DFT results

r2SCAN + Kubo-Greenwood on PBEsol geometries predicts that antisite disorder in Al2Ti (Cmmm) (long-range order parameter -0.01, where 1 is ordered and 0 random, begun with parallel moments, atoms at rest, averaged over directions, two spin channels in parallel) (remark: not checked against measurements; spin mixing could raise it; this functional tends to overestimate metals' moments; relaxed without spin) has a residual resistivity ρ_0 of 153 μΩ-cm.
DFT (r2SCAN) predicts that a Ga atom (bonded to 5 O; 3.32 Å from the defect) at interstitial H (charge -1; as H on metal; nearest metals Ga at 1.5 Å, Ga at 2.5 Å, Ga at 2.8 Å, Ga at 2.9 Å and Ga at 2.9 Å) in amorphous Ga-Zn oxide (Ga:Zn = 5:1) (remark: not checked against measurements; a learned potential made the glass; usually not the lowest form at this charge; includes a lasting rearrangement of the glass; without the cell's charged background, about 0.2 eV higher per unit of positive charge; with the core hole its sign may differ) has an initial-state ΔBE(Ga 1s) vs. the Ga mean in the defect-free film of -0.08 eV and a defect-induced initial-state shift in the Ga 1s binding energy of the same atom of -0.17 eV.
r2SCAN-D4/SMD//B3LYP-D4 predicts that the aqueous cleavage of the Si-H bond of SiH3-H by HF with H3O⁺ (3 additional explicit water molecules, 1 M preassociated etchant, direct pathway without adduct formation) (remark: this method missed its lab check) has a Gibbs energy of activation at 25 °C taken as the largest increase from the reactants or any preceding minimum of 85.6 kJ mol⁻¹ and a log10 of the per-bond transition state theory rate in s⁻¹ at 25 °C with 1 M preformed etchant complex of -2.2.
PBE0-D3(BJ) on r2SCAN+rVV10 geometries predicts that the reaction Al-O + H2O → Al-OH + H-O of one molecule with one Al-O bond in vitreous LaAlO3 (lowest-lying among such bonds considered) (remark: barely checked against measurements; a learned potential made the glass; probably about 0.2 eV too low, to judge by coupled cluster on molecules; the search is unsure in glasses with a metal; the molecule may have easier ways to react; the attacked bond doesn't fully break; the energy may include a settling of the glass) has an energy of the transition state with respect to the separated reactants (free molecule and glass) of -0.39 eV.
DFT (r2SCAN) predicts that a complex of a Zr atom occupying an Y lattice site and an O self-interstitial in cubic yttria (charge -1, C1 symmetry, local vibrational mode: the highest of 3, mainly a stretch of Zr-O) (remark: its lab check passed, but had no case like this) has an ω_harm of 677 cm^-1 and a harmonic wavenumber after ¹⁶O → ¹⁸O isotopic substitution of the defect's oxygen of 665 cm^-1.
LAK on r2SCAN geometries predicts that an O atom (bonded to 1 Ga and 3 Zn; 3.14 Å from the defect) at an O vacancy holding two H (charge +2; as one H on metal and a hydroxyl; the missing O was bonded to 4 Zn; nearest metals Zn at 1.9 Å, Zn at 1.9 Å, Zn at 2.3 Å, Zn at 2.9 Å and Zn at 3.1 Å) in amorphous Ga-Zn oxide (Ga:Zn = 1:5) (remark: such values missed their lab check; a learned potential made the glass) has a ¹⁷O C_Q of -3.37 MHz.
spin-polarized r2SCAN+rVV10 on geometries relaxed without spin gives an orthorhombic (Pca2_1) Hf0.5Zr0.5O2(001) ferroelectric capacitor with Ti-terminated TiN(111) electrodes at zero bias (8 cation planes thick, ordered alloy, rock-salt TiN strained to fit the film, abrupt single-domain model, polarization counted from cubic fluorite, with W in place of all the outermost cations and 1 O added for each outermost cation at its top interface, at the bottom electrode) (remark: the same calculation in r2SCAN+rVV10 missed its lab check; sensitive to spin; includes any change in the interface's bonding) an electron barrier change ΔΦ_n upon polarization switching (away from the electrode minus toward it) of 0.74 eV.
r2SCAN ΔSCF on r2SCAN+rVV10 geometries gives an Al atom (bonded to C and 2 Cl, and to 2 Mo of the surface) of intact adsorbed AlMeCl2 on adsorbate-free Mo(110) (at a coverage of 0.89/nm²) (remark: not checked against measurements; at best metastable, as a reacted form is lower) a core-level Al 2p3/2 binding-energy shift (relative to Al bonded to C and 2 Cl in gaseous AlMeCl2, after adding the adsorbate-free surface's work function) of -3.70 eV, an initial-state part of the Al 2p3/2 shift (relative to Al bonded to C and 2 Cl in gaseous AlMeCl2, after adding the adsorbate-free surface's work function) of -0.64 eV and a final-state (screening) part of the Al 2p3/2 shift (relative to Al bonded to C and 2 Cl in gaseous AlMeCl2, after adding the adsorbate-free surface's work function) of -3.06 eV.
r2SCAN on r2SCAN+rVV10 geometries predicts that one CH4 molecule in vitreous TiSi2O6 (at one cell's bottleneck, in a ring of 1 Ti, 5 Si and 6 O atoms, centred 1.81 Å from the nearest atom of the undisturbed glass, closest contact H to O 2.07 Å) (remark: not checked against measurements; a learned potential made the glass) has a bottleneck energy of the easiest permeation path through the glass, relative to the permeant in vacuum of 2.15 eV and a diffusion activation energy E_D (maximum along the most favourable pathway through the glass, measured from the most stable site) of 2.20 eV.
rev-vdW-DF2//r2SCAN+rVV10 predicts that Pt(MeCp)Me3 adsorbed on Si(111), with one CH3 on each top Si atom (molecular adsorbate, areal density 0.87 nm⁻²) (remark: not checked against measurements) has an adsorption energy, negative when adsorption is favourable of -0.42 eV.
LAK on r2SCAN geometries gives an O atom (bonded to 3 In and 1 Ga; 3.03 Å from the defect) at an O vacancy (charge +2; the missing O was bonded to 2 In and 1 Ga; nearest metals Ga at 2.1 Å, In at 2.5 Å, In at 2.7 Å, In at 3.1 Å and In at 3.2 Å) in amorphous indium-gallium oxide (3:1 In:Ga) (remark: such values missed their lab check; a learned potential made the glass) a ¹⁷O C_Q of 1.94 MHz.
r2SCAN ΔSCF gives a W atom (bonded to 1 O at 2.16 Å, 8 W at 2.62 to 3.22 Å and 1 Al at 3.06 Å; in the electrode's outer plane) in a stack of amorphous Al2O3 MIM capacitor with W(110) electrodes (remark: atoms' shifts narrowly missed their lab check; one small model of the interface; the stack has a lower, rebuilt form) a W 4f7/2 BE (vs. E_F, calibrated to one measured line) of 31.16 eV and a W 4f BE shift vs. the electrode-interior average of 0.06 eV.